First-principles data

r2SCAN+rVV10 predicts that an unsupported 4-cation-layer HfO2 (110) slab cleaved from the tetragonal P42/nmc phase (2 adsorbed H2O per face per 26 Å² surface unit cell, indices based on a 3.6 × 3.6 × 5.2 Å unit cell) (remark: not checked against measurements) has a surface stress f along the 5.04 Å cell axis (f > 0 for tension) of -0.93 N/m, a surface stress in the in-plane direction orthogonal to the 5.04 Å edge of the surface cell (positive values tensile) of 0.07 N/m and a magnitude of the surface shear stress along the 5.04 Å cell edge of 0.01 N/m.
r2SCAN+rVV10 gives a free-standing (100) film of 6 cation layers cut from polar orthorhombic (Pca21) Hf0.5Zr0.5O2 (polar axis c, Hf and Zr in alternate planes, with 2 × (O replaced by 2 F) on each face per 26 Å² cell) (remark: not checked against measurements) a surface stress f along the 5.04 Å cell axis (f > 0 for tension) of 0.36 N/m, a surface stress in the in-plane direction orthogonal to the 5.04 Å edge of the surface cell (positive values tensile) of -0.56 N/m and a magnitude of the surface shear stress along the 5.04 Å cell edge of 0.76 N/m.